The (001) facet of lithium germanide (LiGe) (No. 141) (11.4 Å film) was studied in GGA-PBEsol (remark: doubtful), where its density of states within about 0.2 eV of the Fermi level equals 0.204 states/eV per atom.
Within GGA-PBEsol, the (100) facet of BCaGeP (No. 129) (10.0 Å film) (remark: doubtful) is found to have a density of states within about 0.2 eV of the Fermi level of 0.256 states/eV per atom.
Within r²SCAN, the (110) surface of MoCrAl (I4mm) (11.0 Å film) (remark: doubtful) is found to have a density of states within about 0.2 eV of the Fermi level of 0.755 states/eV per atom.
Within optB88-vdW, the (001) facet of marcasite iron ditelluride (No. 58) (3.8 Å film) is found to have a density of states within about 0.2 eV of the Fermi level of 1.092 states/eV per atom, a spin polarisation near the Fermi level of -36.07 % and a largest spin moment on one atom of 1.697 μB.
The (10-10) facet of barium strontium platinum antimonide (Ba2SrPt3Sb3) (No. 155) (6.8 Å film) was studied in r²SCAN, where its density of states within about 0.2 eV of the Fermi level equals 0.388 states/eV per atom.
Within r²SCAN, the (010) surface of Mo3WSi8 (Immm) (3.9 Å film) is found to have a density of states within about 0.2 eV of the Fermi level of 1.069 states/eV per atom.
The (11-20) facet of tantalum tungsten nitride (TaWN2) (No. 156) (4.5 Å film) was studied in r²SCAN, where its density of states within about 0.2 eV of the Fermi level equals 0.321 states/eV per atom.
Within LDA, hcp copper is found to have a density of states within about 0.2 eV of the Fermi level of 0.305 states/eV per atom and a mean Fermi velocity of 10.52 10⁵ m/s.
Within r²SCAN, the (100) facet of h-Al2Ti (3.9 Å film) is found to have a density of states within about 0.2 eV of the Fermi level of 0.684 states/eV per atom.
Within GGA-PBE, tantalum niobium nitride (Ta2NbN3) (No. 38) is found to have a density of states within about 0.2 eV of the Fermi level of 0.052 states/eV per atom.
The (010) surface of Mo3Al (Immm) (6.6 Å film) was studied in r²SCAN, where its density of states within about 0.2 eV of the Fermi level equals 0.791 states/eV per atom.
Within GGA-PBE, the (110) surface of MnCoCuAl (P4mm) (4.2 Å film) (remark: not the ground state) is found to have a density of states within about 0.2 eV of the Fermi level of 0.711 states/eV per atom, a spin polarisation near the Fermi level of -23.26 % and a largest spin moment on one atom of 3.358 μB.
The (100) facet of CrB-type nickel monoboride (4.3 Å film) was studied in GGA-PBE, where its density of states within about 0.2 eV of the Fermi level equals 0.559 states/eV per atom.
Within r²SCAN, a (010) film of PtNiSi2 (about 12 Å thick (on the ordered crystal's own axes)) is found to have a density of states within about 0.2 eV of the Fermi level of 0.460 states/eV per atom.
The (11-20) facet of C3Ge5Si2 (No. 160) (5.2 Å film) was studied in r²SCAN, where its density of states within about 0.2 eV of the Fermi level equals 0.273 states/eV per atom.
Within rev-vdW-DF2, the (110) facet of CsCl-type RhY (9.6 Å film) is found to have a density of states within about 0.2 eV of the Fermi level of 0.617 states/eV per atom.
Within r²SCAN, the (10-10) facet of PdNi2 intermetallic (No. 164) (11.4 Å film) is found to have a density of states within about 0.2 eV of the Fermi level of 0.949 states/eV per atom, a spin polarisation near the Fermi level of -69.89 % and a largest spin moment on one atom of 0.944 μB.
InSb (P4/nmm) was studied in GGA-PBE, where its density of states within about 0.2 eV of the Fermi level equals 0.257 states/eV per atom and its mean Fermi velocity equals 6.364 10⁵ m/s.
Within GGA-PBEsol, the (100) surface of NbW2Mo3 (C2/m) (9.5 Å film) is found to have a density of states within about 0.2 eV of the Fermi level of 0.807 states/eV per atom.
The (0001) surface of Ni3Sn (P63/mmc) (4.2 Å film) was studied in LDA, where its density of states within about 0.2 eV of the Fermi level equals 1.354 states/eV per atom.
ScZn3 intermetallic (No. 194) was studied in GGA-PBE, where its density of states within about 0.2 eV of the Fermi level equals 0.510 states/eV per atom.
ordered W0.8Mo0.2 (No. 166) was studied in GGA-PBEsol, where its density of states within about 0.2 eV of the Fermi level equals 0.459 states/eV per atom.
The (10-10) surface of RuCu2Al6 (P-3m1) (7.1 Å film) was studied in r²SCAN, where its density of states within about 0.2 eV of the Fermi level equals 0.447 states/eV per atom.
FeSb (P63/mmc) was studied in GGA-PBE, where its density of states within about 0.2 eV of the Fermi level equals 0.965 states/eV per atom, its mean Fermi velocity equals 2.945 10⁵ m/s, its spin polarisation near the Fermi level equals -44.31 % and its largest spin moment on one atom equals 1.376 μB.